DFT results

| Compound | Symmetry | Functional | Real relative permittivity (n² − k²) at 633 nm | Absorptive part ε2 of the complex permittivity for 633 nm light |
|---|---|---|---|---|
| Y4BSeS2 | I-4m2 | r2SCAN | 2.2 | 6.5 |
| FeNiRhZn | F-43m | r2SCAN | 6.8 | 24 |
| Ca3Mg4Zn4 | Immm | r2SCAN | -12 | 16 |
| La3AsS2 | Immm | r²SCAN+rVV10 | 2.2 | 1.5 |
| Sr2Pt4AlGe3 | P-4m2 | r2SCAN | -8.3 | 12 |
| TbRu2CP | Cmcm | r2SCAN | 5.6 | 18 |
| ZrNiBN | P4/nmm | r2SCAN | -1.0 | 16 |
| MnNi2Cu | I-4m2 | r2SCAN | -8.4 | 27 |
| YPdCu4 | P-6m2 | r2SCAN | -7.2 | 11 |
| Y3Mg3CuAuGa | P-6 | r2SCAN | -7.2 | 22 |
| HfCoAs | Pnma | r2SCAN | 5.7 | 21 |
| Ba2RhZrO6 | Fm-3m | r2SCAN | 5.7 | 1.4 |
| BaPd2SnS4 | I-42m | r2SCAN | 3.3 | 6.7 |
| CmO2 | Fm-3m | r2SCAN | 3.1 | 3.3 |
| YScNi2B2C2 | P4mm | r2SCAN | 4.2 | 22 |
| FrInPb | P4/nmm | r2SCAN | 3.3 | 15 |